Computed values

Calculations on the Br⁻ + Au channel in DEA to gaseous AuBr with CCSD(T)//ωB97X-D3(BJ) (remark: not checked against measurements) yield a thermochemical onset at 0 K of -0.69 eV.

With r2SCAN-D4//ωB97X-D3(BJ), we obtain for the gas-phase dissociative ionization e⁻ + AcOEt → OAc + C2H5⁺ + 2 e⁻ (parent molecule: ethyl acetate) a thermochemical onset at 0 K of 11.53 eV.

With r2SCAN-D4//ωB97X-D3(BJ), we obtain for I atom elimination from SiHFBrI upon gas-phase electron capture to leave the SiHFBr⁻ anion (remark: not checked against measurements) a thermochemical onset at 0 K of 1.12 eV.

Calculations on the gas-phase dissociative ionization e⁻ + CuCp(C2H4) → Cu(C2H4) + Cp⁺ + 2 e⁻ with ωB97M-V//ωB97X-D3(BJ) (remark: not checked against measurements) yield a thermochemical onset at 0 K of 12.10 eV.

With ωB97M-V//ωB97X-D3(BJ), we obtain for the gas-phase ion-pair formation e⁻ + CoMe2 → CoMe⁺ + CH3⁻ + e⁻ (remark: not checked against measurements) a thermochemical onset at 0 K of 9.67 eV.

Calculations on the gas-phase ion-pair formation e⁻ + SnMeF → SnF⁺ + CH3⁻ + e⁻ with ωB97M-V//ωB97X-D3(BJ) (remark: not checked against measurements) yield a thermochemical onset at 0 K of 9.60 eV.

With ωB97M-V//ωB97X-D3(BJ), we obtain for the gas-phase dissociative electron attachment e⁻ + SbH2Et → SbH2⁻ + C2H5 (remark: not checked against measurements) a thermochemical onset at 0 K of 0.93 eV.

Calculations on Cl atom elimination from AsCl2(NCO) upon gas-phase electron capture to leave the AsCl(NCO)⁻ anion with ωB97M-V//ωB97X-D3(BJ) (remark: not checked against measurements) yield a thermochemical onset at 0 K of 1.35 eV.

With B2GP-PLYP-D3(BJ)//ωB97X-D3(BJ), we obtain for Br atom elimination from PtBr(CO) upon gas-phase electron capture to leave the Pt(CO)⁻ anion (remark: not checked against measurements) a thermochemical onset at 0 K of 1.31 eV.

Calculations on the gas-phase dissociative ionization e⁻ + ScMe2(OH) → ScMe2 + OH⁺ + 2 e⁻ with CCSD(T)//ωB97X-D3(BJ) (remark: not checked against measurements) yield a thermochemical onset at 0 K of 18.66 eV.

With B2GP-PLYP-D3(BJ)//ωB97X-D3(BJ), we obtain for the gas-phase dissociative ionization e⁻ + Hf(vinyl)Cl3 → HfCl3 + C2H3⁺ + 2 e⁻ (remark: not checked against measurements) a thermochemical onset at 0 K of 12.37 eV.

With PBE0-D3(BJ)//ωB97X-D3(BJ), we obtain for the gas-phase dissociative ionization e⁻ + Ta(OMe)4 → Ta(OMe)3 + OCH3⁺ (rearranged) + 2 e⁻ (remark: not checked against measurements) a thermochemical onset at 0 K of 11.14 eV.